At the GW (G₀W₀@PBE) level, trigonal HfSiC2 [P3m1, No. 156] (+0.75% shear, axes [1-100] and [0001]) shows a calculated bandgap energy of 1.54 eV.